Within CCSD(T)//ωB97X-D3(BJ), the gas-phase dissociation InH2Et → InH2 + C2H5 (remark: not checked against measurements) is found to have an energy required to break the bond at T = 0 K of 2.53 eV.
Within r2SCAN+rVV10, GaMe3 adsorbed on hydroxylated monoclinic HfO2(-111), with 2.3 terminal OH, 2.3 bridging OH and 2.3 H2O per nm² (coverage 0.76 per nm², intact) (remark: a bond of the surface opens) is found to have a Bader net charge on the adsorbed molecule or its fragments of -0.04 e and an adsorbate-induced shift of the vacuum level of 0.20 eV.
Within RPBE//rev-vdW-DF2, NH/Ti₅Si₃(0001), Si/Ti-terminated surface (slab cell with a surface area of 1.44 nm²) (remark: not checked against measurements; its magnetic state may differ from rev-vdW-DF2's) is found to have a mean formation energy per adsorbate at 2.1 per nm², against NH₃(g) and H₂(g) of -1.30 eV, a mean formation energy per adsorbate at 4.2 per nm², against NH₃(g) and H₂(g) of -0.76 eV, a mean formation energy per adsorbate at 6.3 per nm², against NH₃(g) and H₂(g) of -0.50 eV, a mean formation energy per adsorbate at 8.3 per nm², against NH₃(g) and H₂(g) of -0.37 eV and a mean formation energy per adsorbate at 10.4 per nm², against NH₃(g) and H₂(g) of -0.19 eV.
Within DD-PBE0 + transition-state theory with r2SCAN prefactors, interstitial H in amorphous In-Ga-Zn oxide (In:Ga:Zn = 3:1:2) (168-atom sample no. 6) (remark: a learned potential made the glass; the activation energy is too high, to judge by measurements; the highest saddle's energy is only estimated; corrected for the glass's own relaxation) is found to have an activation energy for defect diffusion (charge +1, 100–400 °C) of 1.05 eV and a log10 of the pre-exponential factor of the diffusion coefficient in cm²/s, q = +1, from 100 to 400 °C of -2.2.
the reactant complex of the gas-phase abstraction Ni(tmeda)Cl2 + CH3 → Ni(CH3N(CH3)CH2CHN(CH3)CH3)Cl2 + CH4 (doublet; tmeda: tetramethylethylenediamine) was studied in ωB97M-V//ωB97X-D3(BJ) (remark: not checked against measurements; spin-contaminated), where its H − H(separated reactants) at 298 K equals 22.9 kJ mol⁻¹.
Within ωB97X-D3(BJ), gaseous butyrolactone⁺ (doublet, cation of: γ-butyrolactone) is found to have a shortest C–O bond length of 1.244 Å, a length of the longest C–O bond of 1.503 Å, a shortest C–C bond length of 1.522 Å, a d_max(C–C bond) of 1.541 Å, a shortest C–H bond length of 1.087 Å and a length of the longest C–H bond of 1.096 Å.
An O atom (of a hydroxyl; neighbours Zn at 1.99 Å (which has 4 O), In at 2.18 Å (6 O), Zn at 2.31 Å (5 O); H at 0.978 Å; 0.98 Å from the defect) at interstitial H (charge +1; as a hydroxyl; nearest metals Zn at 2.3 Å, In at 2.5 Å, Zn at 2.6 Å, Ga at 2.6 Å and Zn at 2.8 Å) in glassy InGaZnO₄ (1 eV smearing, energy calibration from the experimental ZnO peak position) was studied in r2SCAN with a full core hole (remark: such values missed their lab check; a learned potential made the glass), where its O K-edge onset energy (σ = 0.25 Mb) equals 533.25 eV, its centre of gravity of the oxygen K-edge X-ray absorption spectrum over 528–548 eV equals 539.52 eV, its position of the 1st of 3 absorption peaks at the O K edge equals 535.9 eV, its energy position of oxygen K-edge XANES peak 2 of 3 equals 538.9 eV and its O K-edge XANES peak position (peak 3 of 3) equals 546.3 eV.
Within r2SCAN, one added water molecule (whole or as two hydroxyls) in amorphous In-Zn oxide (In:Zn = 1:5) (Fermi level at the conduction band minimum, against water vapour) (remark: a learned potential made the glass; not checked against measurements, and a related check on crystals missed; without dispersion) is found to have a standard deviation over sites beside voids of the formation energy (charge 0, as two hydroxyls) of 0.54 eV and a standard deviation over sites beside voids of the formation energy (charge 0, as a whole molecule) of 0.59 eV.